According to GAM, AlB2-type tantalum diboride has a density of states within about 0.4 eV of the Fermi level of 0.307 states/eV per atom, a Drude plasma energy (mean over directions) of 9.300 eV, a Drude plasma energy (in the basal plane) of 8.918 eV, a Drude plasma energy (along c) of 10.02 eV, a resistivity times mean free path, ρλ (mean over directions) of 5.950 10⁻¹⁶ Ω m² and a resistivity times mean free path, ρλ (in the basal plane) of 6.436 10⁻¹⁶ Ω m².
At the GGA-PBEsol level, Ag1 C2 K1 [P4/mmm] (remark: doubtful: it relaxed to a cell whose proportions differ from the given one's by over 8%) shows a volume of 23.5 Å³ per atom.